## the aqueous equilibrium [Ba(H2O)9]²⁺ + HO2⁻ ⇌ [Ba(HO2)(H2O)8]⁺ + H2O, ligand, in any protonation state: peroxide
LC-ωPBE-D3(BJ)/SMD//B3LYP-D4 with no outer waters results
remark: the same calculation in ωB97M-V/SMD missed its lab check; the method's mean absolute error on like measurements is 10.4 log units
binding constant expressed as log10 K at 25 °C: 4.4

## reaction [Ce(H2O)8]³⁺ + C2O4²⁻ ⇌ [Ce(C2O4)(H2O)7]⁺ + H2O in aqueous solution, ligand, in any protonation state: oxalate
ωB97M-V/C-PCM//B3LYP-D4 with no outer waters results
remark: the same calculation in ωB97M-V/SMD missed its lab check
binding constant expressed as log10 K at 25 °C: 26.7

## displacement of 4 H2O from aqueous [Cu(H2O)6]²⁺ by C6H6NO6³⁻ to form [Cu(C6H6NO6)(H2O)2]⁻, ligand, in any protonation state: nitrilotriacetate
PBE0-D3(BJ)/SMD//B3LYP-D4 with 12 explicit outer waters results
remark: the same calculation in ωB97M-V/SMD missed its lab check; the method's mean absolute error on like measurements is 3.3 log units
binding constant expressed as log10 K at 25 °C: 23.3

## stepwise complex formation equilibrium [CeF3(H2O)4] + F⁻ ⇌ [CeF4(H2O)3]⁻ + H2O in aqueous medium
ωB97M-V/SMD//B3LYP-D4 with 12 explicit outer waters results
remark: this method missed its lab check; the method's mean absolute error on like measurements is 2.5 log units
binding constant expressed as log10 K at 25 °C: -0.4
ΔrG° at 25 °C: 2.6 kJ/mol

## reaction [Hg(NH2OH)(H2O)5]²⁺ + NH2OH ⇌ [Hg(NH2OH)2(H2O)2]²⁺ + 3 H2O in aqueous solution, ligand, in any protonation state: hydroxylamine
PBE0-D3(BJ)/SMD//B3LYP-D4 with 12 explicit outer waters results
remark: the same calculation in ωB97M-V/SMD missed its lab check; the method's mean absolute error on like measurements is 3.3 log units
binding constant expressed as log10 K at 25 °C: 6.9

## the aqueous equilibrium [Fe(H2O)6]³⁺ + C6H15NO3 ⇌ [Fe(C6H15NO3)(H2O)5]³⁺ + H2O, ligand, in any protonation state: triethanolamine
ωB97M-V/C-PCM//B3LYP-D4 with no outer waters results
remark: the same calculation in ωB97M-V/SMD missed its lab check
binding constant expressed as log10 K at 25 °C: 23.3

## complexation equilibrium [Fe(CN)(H2O)5]²⁺ + CN⁻ ⇌ [Fe(CN)2(H2O)4]⁺ + H2O in water, ligand, in any protonation state: cyanide
PBE0-D3(BJ)/SMD//B3LYP-D4 with 12 explicit outer waters results
remark: the same calculation in ωB97M-V/SMD missed its lab check; the method's mean absolute error on like measurements is 3.3 log units; a structure keeps a stray imaginary mode
binding constant expressed as log10 K at 25 °C: 1.5

## Ag(C2H2N3)(H2O)(aq) + C2H2N3⁻ = Ag(C2H2N3)2⁻ + H2O, ligand, in any protonation state: 1,2,4-triazole
ωB97M-V/C-PCM//B3LYP-D4 with no outer waters results
remark: the same calculation in ωB97M-V/SMD missed its lab check
binding constant expressed as log10 K at 25 °C: 11.0

## Ca(H2O)9²⁺ + Br⁻ = CaBr(H2O)6⁺ + 3 H2O (aqueous)
LC-ωPBE-D3(BJ)/SMD//B3LYP-D4 with no outer waters results
remark: the same calculation in ωB97M-V/SMD missed its lab check; the method's mean absolute error on like measurements is 10.4 log units
binding constant expressed as log10 K at 25 °C: 8.3

## aqueous equilibrium [Ce(H2O)9]⁴⁺ + C6H5O7³⁻ ⇌ [Ce(C6H5O7)(H2O)5]⁺ + 4 H2O, ligand, in any protonation state: citrate
ωB97M-V/SMD//B3LYP-D4 with 12 explicit outer waters results
remark: this method missed its lab check; the method's mean absolute error on like measurements is 2.5 log units
binding constant expressed as log10 K at 25 °C: 21.2
ΔrG° at 25 °C: -121.2 kJ/mol

## complexation equilibrium [Bi(CH3N5)(OH)(H2O)4]²⁺ + CH2N5⁻ ⇌ [Bi(CH3N5)2(OH)2(H2O)2]⁺ + H2O in water, ligand, in any protonation state: 5-aminotetrazolate
r2SCAN-D4/SMD//B3LYP-D4 with 12 explicit outer waters results
remark: the same calculation in ωB97M-V/SMD missed its lab check; the method's mean absolute error on like measurements is 2.9 log units
binding constant expressed as log10 K at 25 °C: 2.7

## the aqueous equilibrium [Sn(H2O)5]²⁺ + I⁻ ⇌ [SnI(H2O)5]⁺
PBE0-D3(BJ)/SMD//B3LYP-D4 with 12 explicit outer waters results
remark: the same calculation in ωB97M-V/SMD missed its lab check; the method's mean absolute error on like measurements is 3.3 log units
binding constant expressed as log10 K at 25 °C: -2.8

## displacement of 4 H2O from [Bi(H3SiO4)(H2O)7]²⁺(aq) by H3SiO4⁻(aq) to form [Bi(H3SiO4)2(H2O)3]⁺(aq), ligand, in any protonation state: silicate
ωB97M-V/SMD//B3LYP-D4 with no outer waters results
remark: this method missed its lab check; the method's mean absolute error on like measurements is 9.3 log units
binding constant expressed as log10 K at 25 °C: 18.4
ΔrG° at 25 °C: -104.8 kJ/mol

## the aqueous equilibrium [Ru(C2H3N3)(H2O)5]²⁺ + C2H3N3 ⇌ [Ru(C2H3N3)2(H2O)4]²⁺ + H2O, ligand, in any protonation state: 1,2,4-triazole
r2SCAN-D4/SMD//B3LYP-D4 with no outer waters results
remark: the same calculation in ωB97M-V/SMD missed its lab check; the method's mean absolute error on like measurements is 10.1 log units
binding constant expressed as log10 K at 25 °C: 9.1

## the aqueous equilibrium [Au(C2H3O2)(H2O)3]²⁺ + C2H3O2⁻ ⇌ [Au(C2H3O2)2(H2O)2]⁺ + H2O, ligand, in any protonation state: acetate
ωB97M-V/SMD//B3LYP-D4 with 12 explicit outer waters results
remark: this method missed its lab check; the method's mean absolute error on like measurements is 2.5 log units
binding constant expressed as log10 K at 25 °C: 6.1
ΔrG° at 25 °C: -35.0 kJ/mol

## complexation equilibrium [Cr(CH3N5)(OH)(H2O)4]²⁺ + CH2N5⁻ ⇌ [Cr(CH3N5)2(OH)2(H2O)2]⁺ + H2O in water, ligand, in any protonation state: 5-aminotetrazolate
ωB97M-V/SMD//B3LYP-D4 with 12 explicit outer waters results
remark: this method missed its lab check; the method's mean absolute error on like measurements is 2.5 log units
binding constant expressed as log10 K at 25 °C: 5.2
ΔrG° at 25 °C: -29.5 kJ/mol

## aqueous complex-formation reaction Fe(NO3)(H2O)5⁺ + NO3⁻ = Fe(NO3)2(H2O)3⁰ + 2 H2O, ligand, in any protonation state: nitrate
PBE0-D3(BJ)/SMD//B3LYP-D4 with no outer waters results
remark: the same calculation in ωB97M-V/SMD missed its lab check; the method's mean absolute error on like measurements is 10.0 log units
binding constant expressed as log10 K at 25 °C: 2.1

## reaction [Ru(C2H7NO)(H2O)4]²⁺ + C2H7NO ⇌ [Ru(C2H7NO)2(H2O)2]²⁺ + 2 H2O in aqueous solution, ligand, in any protonation state: ethanolamine
r2SCAN-D4/SMD//B3LYP-D4 with 12 explicit outer waters results
remark: the same calculation in ωB97M-V/SMD missed its lab check; the method's mean absolute error on like measurements is 2.9 log units
binding constant expressed as log10 K at 25 °C: 10.5

## aqueous complexation reaction [Rh(H2O)6]3+ + C2H3N3 = [Rh(C2H3N3)(H2O)5]3+ + H2O, ligand, in any protonation state: 1,2,4-triazole
ωB97M-V/SMD//B3LYP-D4 with 12 explicit outer waters plus a DLPNO-CCSD(T) correction found without them results
remark: the same calculation in ωB97M-V/SMD missed its lab check; the method's mean absolute error on like measurements is 2.3 log units
binding constant expressed as log10 K at 25 °C: 11.2

## the aqueous equilibrium [Pd(C3H4N2)(H2O)3]²⁺ + C3H4N2 ⇌ [Pd(C3H4N2)2(H2O)2]²⁺ + H2O, ligand, in any protonation state: imidazole
ωB97M-V/SMD//B3LYP-D4 with 12 explicit outer waters plus a DLPNO-CCSD(T) correction found without them results
remark: the same calculation in ωB97M-V/SMD missed its lab check; the method's mean absolute error on like measurements is 2.3 log units; a structure keeps a stray imaginary mode
binding constant expressed as log10 K at 25 °C: 10.7

## the aqueous equilibrium [Ba(H2O)9]²⁺ + C6H4O2²⁻ ⇌ [Ba(C6H4O2)(H2O)6] + 3 H2O, ligand, in any protonation state: catecholate
r2SCAN-D4/SMD//B3LYP-D4 with 12 explicit outer waters results
remark: the same calculation in ωB97M-V/SMD missed its lab check; the method's mean absolute error on like measurements is 2.9 log units
binding constant expressed as log10 K at 25 °C: 4.2

## HfCl3(H2O)4+ + Cl- = HfCl4(H2O)2 + 2 H2O (aqueous)
ωB97M-V/SMD//B3LYP-D4 with no outer waters results
remark: this method missed its lab check; the method's mean absolute error on like measurements is 9.3 log units
binding constant expressed as log10 K at 25 °C: 8.8
ΔrG° at 25 °C: -50.2 kJ/mol

## aqueous complexation [Fe(C6H4O2)2(H2O)2]⁻ + C6H4O2²⁻ = [Fe(C6H4O2)3]³⁻ + 2 H2O, ligand, in any protonation state: catecholate
ωB97M-V/C-PCM//B3LYP-D4 with no outer waters results
remark: the same calculation in ωB97M-V/SMD missed its lab check
binding constant expressed as log10 K at 25 °C: 24.4